First-principles data

According to PET-OMat-S (machine-learned potential), Ni2 Pd1 Pt3 Si6 (Pmm2, orthorhombic) has an E_f of -0.50 eV per atom. According to r2SCAN, the point defect Vac_Al⁰ (site 3 of 5) in Al5 N6 Sc1 (P3m1, trigonal) (48-atom supercell) has a cell spin magnetic moment of 3 Bohr magnetons and a highest spin magnetic moment among all atomic sites of 0.611 Bohr magnetons. According to PBEsol, B substituting for Cu in T′-La2CuO4 (I4/mmm) (1 in 5) has a DOS within ~0.4 eV of EF of 0.098 states/eV per atom. According to MACE-MPA-0 (machine-learned potential), Ba1 Cu1 La1 S3 (P2₁/m, monoclinic) has an E_f of -1.71 eV per atom. At the HSE06 level, the (110) Hf1 Mg1 Pt1 Zn1 surface (F-43m, cubic) (t_film = 6.8 Å) shows a DOS within ~0.2 eV of EF of 0.478 states/eV per atom. According to PET-OMat-S (machine-learned potential), Al2 Ga2 Mg1 (I4/mmm, tetragonal) has an E_f of -0.02 eV per atom. At the PBEsol level, C1 Fe2 Ge2 Sc1 Y1 (Cm, monoclinic) shows a mean atomic volume of 14.8 Å³ per atom. According to r2SCAN, the (001) Ir2 Mn1 Ni6 surface (P-1, triclinic) (t_film = 10.8 Å) (remark: not the ground state) has a DOS within ~0.2 eV of EF of 0.869 states/eV per atom, a spin polarisation near the Fermi level of -38.30 % and a highest spin magnetic moment among all atomic sites of 3.503 Bohr magnetons.